First-principles data

## AgPN₂ (I4̄2d)
r²SCAN results
mean atoms-in-molecules (AIM) basin volume for Ag: 15.9 Å³
mean atoms-in-molecules (AIM) basin volume for P: 3.3 Å³
mean atoms-in-molecules (AIM) basin volume for N: 12.4 Å³

## Na₂La₂PtO₆ (C2)
r²SCAN results
mean atoms-in-molecules (AIM) basin volume for Na: 8.1 Å³
mean atoms-in-molecules (AIM) basin volume for La: 18.2 Å³
mean atoms-in-molecules (AIM) basin volume for Pt: 12.1 Å³
mean atoms-in-molecules (AIM) basin volume for O: 14.0 Å³